the reaction BH3* + F* → BH2* + HF* on Mo(110) precovered with 7.1 F per nm², 1.12 nm² cell by harmonic transition-state theory on RPBE//rev-vdW-DF2 (remark: the layer rearranges into a higher form than its reference, and a lower one may exist; an adsorbed state may be short-lived) → log₁₀(k_−1/s⁻¹), reverse step, per site with θ = 1 for each reacting adsorbate, T = 300 °C 12.0